## ULi₂Br₆ in P-31c, atomically thin sheet, 1L
rVV10 results
remark: not the ground state; doubtful
cleaving energy: 0.24 J m⁻²

## ordered In₀.₅Ga₀.₅Se₀.₇₅Te₀.₂₅ in Pm, atomically thin sheet, 1L
vdW-DF2 results
cleaving energy: 0.17 J m⁻²